Simulation summary

Q: What does hybrid DFT (HSE06) give for Y4CuZn (space group P4/mmm) (same cell size and shape as Y4AgZn)?
A: The electronic density of states near the Fermi level (within about 0.2 eV) is 0.692 states/eV per atom.

Task: estimate the DFT-PBEsol result for AuSnSb2 (space group Cmmm) (at 0.5 GPa) (remark: doubtful).
Answer: electronic density of states near the Fermi level (within about 0.2 eV) 0.454 states/eV per atom

Task: estimate the DFT (r2SCAN) result for B2 LuZn (space group Pm-3m).
Answer: electronic density of states near the Fermi level (within about 0.2 eV) 0.653 states/eV per atom and Fermi velocity averaged over the Fermi surface 5.246 10⁵ m/s

Task: estimate the MS0 result for tantalum(IV) carbide (space group Cmcm).
Answer: electronic density of states near the Fermi level (within about 0.2 eV) 0.257 states/eV per atom and Fermi velocity averaged over the Fermi surface 7.576 10⁵ m/s